Simulation summary

MACE-MPA-0+D3(BJ) (machine-learned potential) run on C14H10Cl4FeO2S7 (space group #2), at p = 4 GPa (remark: without LO-TO splitting) finished: ω_max(Γ) = 3137 1/cm
optPBE-vdW run on V2CrTe4 (space group #12) (remark: doubtful: it includes the strain energy of another functional's geometry) finished: formation enthalpy = -0.18 eV/atom
GGA-PBEsol run on Ga4CuPdTi2 (space group #38) finished: formation enthalpy = -0.42 eV/atom
r²SCAN+rVV10 run on ZnSnPbSe3 (space group #107) finished: average volume per atom = 25.6 Å3/atom
PBEsol+DMFT run on Ga3Pd2RhY3 (space group #189) finished: highest long-lived on-site d-electron moment in the paramagnetic (PM) phase = 0.043 μB, largest instantaneous d-electron local moment = 1.172 μB, ratio of the quasiparticle effective mass to the band mass = 1.010
GGA-PBEsol run on Ni3CoRu6 (space group #99) (remark: doubtful) finished: net magnetic moment μ = 0.09 μ_B/atom
r²SCAN run on SnCdAg2Se4 (space group #39) finished: formation enthalpy = -0.34 eV/atom [experiment: SnCdAg2Se4 (orthorhombic, Cmc21): formation enthalpy = -300.8 kJ/mol (298 K, EMF)]
LDA run on AuNi2Fe (space group #166), +1.5% isotropic strain within the (0001) plane finished: net magnetic moment μ = 1.03 μ_B/atom
r²SCAN run on Nb2PdSe6 (space group #12) finished: electronic density of states near the Fermi level (within about 0.2 eV) = 0.516 states/eV per atom
PET-MAD-S 1.6 (machine-learned potential) run on CdNa2SiS4 (space group #121) finished: modulus of rigidity (Hill average) = 8.82 GPa, isotropic Young's modulus in the Voigt–Reuss–Hill (VRH) scheme = 24.71 GPa, second-order elastic constant C11 = 52.62 GPa, second-order elastic constant C12 = 42.64 GPa, second-order elastic constant C13 = 29.71 GPa, second-order elastic constant C33 = 66.21 GPa
TASK run on CN (space group Pnnm), at 4 GPa (remark: doubtful: the k-points may have missed a band edge, or a crossing of bands) finished: average electron effective mass = 0.84 m_0
GGA-PBEsol run on SnTiMg4O8 (space group #2), -0.5% isotropic strain within the (001) plane (remark: doubtful) finished: directional harmonic mean hole mass ⟨1/mh*⟩⁻¹ = 2.169 m_0
rev-vdW-DF2 run on MnPdPtO6 (space group P-31m) (remark: not the ground state) finished: average volume per atom = 11.4 Å3/atom
r²SCAN+rVV10 run on GeC (space group #194) (remark: doubtful: two programs disagree under rev-vdW-DF2) finished: lattice parameter c = 7.209 Å
HSE06 run on MgCa4SrSe6 (space group #12) finished: calculated energy gap = 3.13 eV
HSEsol run on SiN (space group #58), at p = 8 GPa finished: calculated energy gap = 2.61 eV